DFT results

We ran PBEsol on HSE06 geometries on an O vacancy with added F (charge +1; 3.5 Å into the amorphous InGaZnO4 from the interface; nearest its centre are F at 0.0 Å, Ga at 2.1 Å and Zn at 2.1 Å) in a stack of a-SiO2-coated a-InGaZnO4 (model structure 2) (remark: atoms' shifts narrowly missed their lab check; one small model of the interface) and found that its defect-induced Ga 2p core-level binding-energy shift without final-state effects, for an individual atom 2.1 Å from the defect centre is 0.59 eV, its defect-induced Zn 2p core-level binding-energy shift without final-state effects, for an individual atom 2.1 Å from the defect centre is 0.66 eV, its defect-induced In 3d core-level binding-energy shift without final-state effects, for an individual atom 2.2 Å from the defect centre is 0.61 eV, its defect-induced initial-state O 1s binding-energy shift for one atom 2.9 Å from the defect center (lower-valued of 2 site types at that distance) is 0.31 eV, its defect-induced O 1s BE shift without final-state effects (one atom 2.9 Å from the defect center, higher signed value of the 2 site types there) is 0.47 eV and its defect-induced initial-state O 1s binding-energy shift for one atom 3.0 Å from the defect center (lower-valued of 2 site types at that distance) is 0.30 eV.
We ran r2SCAN ΔSCF on r2SCAN+rVV10 geometries on a C atom (in C7H11NZr; bonded to 3 H and N; one of 2 alike) of the adsorbed product of the step O-Zr(C5H5)(NMe2)2* + H → O-Zr(C5H5)(NMe2)* + HNMe2 (earlier: ZrCp(NMe2)3 binds at O-H and loses NMe2 as HNMe2) on (101) surface of α-cristobalite SiO2 with a single-silanol density of 4.9 nm⁻² (adsorbed at an areal density of 0.61/nm²) (remark: not checked against measurements; the product may have lower forms) and found that its C 1s binding energy shift with respect to C bound to 3 H and one N in gas-phase CpZr(NMe2)3 is -0.39 eV and its initial-state part of the C 1s shift (relative to C bonded to 3 H and N in gaseous ZrCp(NMe2)3) is 0.25 eV.
We ran rev-vdW-DF2 on CHCHCH(ads) → C2H2(ads) + CH(ads) on η2-phase CuAl(001), Al/Cu-terminated, Miller indices referred to axes b < c < a (remark: the surface itself rearranges) and found that its C···C distance in the TS, breaking bond is 2.04 Å, its modulus of the imaginary harmonic frequency of the transition structure on a rigid slab is 426 cm^-1, its net adsorbate charge at the transition state from Bader analysis is -2.77 e and its change in forward activation energy on including zero-point energy is -0.09 eV.
When MoO2Cl2 adsorbed on GaN(10-10), with one F on each top Ga and one H on each top N (coverage 1.01 per nm², reacted: MoO2FCl2 (with F from the surface, on F and Ga)) is calculated with rev-vdW-DF2//r2SCAN+rVV10 (remark: not checked against measurements; other products may be lower), the E_ads for reactive adsorption from the gas phase (negative if exothermic) is -0.92 eV.
When a single Cl adatom on bare rutile TiO2(110) is calculated with rev-vdW-DF2 (remark: not checked against measurements; depends on the slab's thickness), the adatom adsorption energy, E_ads = E(slab+atom) − E(slab) − E(atom) is -1.112 eV.
When the breaking of the Si-N bond in a cluster model of SiBN, SiF3-NHBH2, on reaction with HF in the aqueous phase (1 M etchant, 3 more waters treated explicitly, associative channel) is calculated with ωB97M-V/SMD//B3LYP-D4 (remark: this method missed its lab check), the Gibbs free energy of the reactant complex relative to the separated reactants at 25 °C is 25.8 kJ mol⁻¹, the Gibbs free energy of the first transition state (Si-F bond formation and 2 H transfers) relative to the separated reactants at 25 °C is 31.1 kJ mol⁻¹, the ΔG of the first intermediate (adduct) vs. separated reactants at 25 °C is 3.8 kJ mol⁻¹, the Gibbs free energy change from the isolated reactants to the second transition state (involving 2 H transfers) at 25 °C is 43.5 kJ mol⁻¹, the relative Gibbs energy of the adduct INT2 (25 °C, separated reactants as zero) is 17.5 kJ mol⁻¹ and the relative free energy of the product complex (PC) at 25 °C, with the sum of the isolated reactants set to zero is -36.6 kJ mol⁻¹.
We ran PBEsol on r2SCAN geometries on an Au_Ti center in Ti3SiC2 [P63/mmc, no. 194] (lowest-energy inequivalent site) (remark: not checked against measurements) and found that its heat of solution of gold (references: bulk Au and bulk Ti) is 4.35 eV.
When a Ga atom (bonded to 4 O at 1.80 to 1.85 Å) in amorphous Ga-Zn oxide (Ga:Zn = 5:1) (defect-free, quenched sample 7) is calculated with r2SCAN with semicore states (remark: such values missed their lab check; a learned potential made the glass), the ⁷¹Ga quadrupole coupling constant (C_Q) is 14.3 MHz.
When Bi on Si's site in diamond cubic Si [Fd-3m] (charge 0, spin 1/2, about Td symmetry, nucleus: Si with 4 Si at 2.36 Å, 6.67 Å from the atom with the most spin, mean of 4 alike) is calculated with DD-PBE0 on HSE06 geometries (remark: the cell is far too small for this state), the atomic spin population (Voronoi partitioning) is 0.004 electrons.
When an O atom (neighbours In at 2.07 Å (which has 5 O), In at 2.12 Å (5 O), In at 2.18 Å (6 O), In at 2.22 Å (6 O)) in amorphous In-Ga-Zn oxide (In:Ga:Zn = 10:1:1) (defect-free, quenched sample 6, 1 eV broadening, energy scale calibrated to ZnO's measured peak) is calculated with r2SCAN with a full core hole (remark: such values missed their lab check; a learned potential made the glass), the X-ray absorption onset E_onset at the O K edge (0.25 Mb criterion) is 531.93 eV, the spectral centroid Ec of the oxygen K-edge absorption in the range 528 to 548 eV is 538.47 eV, the energy position of peak 1 of 3 in the O K-edge X-ray absorption near-edge structure is 533.5 eV, the O K-edge XAS peak position (peak 2 of 3) is 536.5 eV and the energy position of peak 3 of 3 in the O K-edge absorption spectrum is 539.3 eV.
When the reaction Ru(CH2CHCHCH2)(PhEt)* → Ru(CH2CHCCH2)(PhEt)* + H* on Ru(10-15) precovered with 1.2 PhEt per nm² (1.69 nm² cell, PhEt: ethylbenzene) is calculated with r2SCAN+rVV10//rev-vdW-DF2 (remark: the same calculation in rev-vdW-DF2 missed its lab check on clean surfaces' barriers), the transition-state energy relative to the gas-phase reactant is -4.80 eV.
We ran HSE06 ΔSCF on r2SCAN+rVV10 geometries on a C atom (in C2H7NSi; bonded to 3 H and N; one of 2 alike) of the adsorbed product of the step O-H* + O-SiH(NMe2)2* → (O)2SiH(NMe2)* + HNMe2 (earlier: SiH(NMe2)3 binds at O-H and loses NMe2 as HNMe2) on amorphous InGaZnO4 bearing 6.9 OH groups per square nanometer (adsorbed at an areal density of 0.86/nm²) (remark: its lab check passed, but had no case like this; one small patch, and a learned potential made the glass; the surface is metastable, as it has a lower form; the product may have lower forms) and found that its binding energy Eb of the carbon 1s level with respect to the vacuum level of the surface without adsorbates (calibrated to one measured line) is 290.51 eV.
We ran r2SCAN-D4/SMD//B3LYP-D4 on hydrolysis of Si(NH2)3–NHSi(CH3)3 (a cluster mimicking SiCN) at the Si–N bond promoted by H3PO4(aq) (1 M etchant, 3 more waters treated explicitly, associative channel) (remark: this method missed its lab check; probably overstates the barrier, as another protonated group would leave first; another of the molecules may react from a side branch more easily; rough, as its top isn't a saddle; ωB97M-V's Si-N barriers are far below those from measured etch rates) and found that its largest free energy barrier at 25 °C measured from the reactants or any preceding on- or off-pathway minimum is 42.7 kJ mol⁻¹ and its log10 of the Eyring rate constant per bond (s⁻¹) at 25 °C and 1 M etchant is 5.3.
When an ordered monolayer of the phosphonic acid C8H19O3P (R-PO(OH)2 → RPO3H* + H*, R = octyl, H* on a surface anion) on bare tetragonal SrTiO3(001), TiO2-ended (3-molecule cell, 4.95 molecules/nm²) is calculated with rev-vdW-DF2 (remark: this kind of calculation missed its lab check; a proton has passed between the heads, so the equation gives their average form), the height of the monolayer's topmost atom above that of the uncoated surface, excluding hydrogen atoms is 12.3 Å.
We ran LDA on r2SCAN+rVV10 geometries on a free-standing (010) slab of polar orthorhombic (Pca21) Hf0.5Zr0.5O2 with 6 cation layers (polar axis c, Hf and Zr in alternate planes, 2×1 cell, bare, doped with 1 Si for Hf per 53 Å² cell, dopants in the second cation layer) (remark: the same calculation in r2SCAN+rVV10 missed its lab check) and found that its Si segregation energy relative to the slab centre (negative if favourable) is -0.933 eV per Si.
We ran r2SCAN meta-GGA on an O atom (bonded to 3 In; 2.44 Å from the defect) at interstitial H (charge -1; as a hydroxyl; nearest metals Zn at 2.3 Å, Zn at 2.4 Å, In at 2.8 Å, Zn at 3.0 Å and In at 3.0 Å) in amorphous In-Zn oxide (In:Zn = 1:2) (remark: such values missed their lab check; a learned potential made the glass; it may ionize in a larger cell; metals trap two of the electrons, and in HSE06 such forms are almost never as stable as charge +1) and found that its NQCC C_Q for ¹⁷O is 5.79 MHz and its asymmetry parameter of the nuclear quadrupole interaction is 0.10.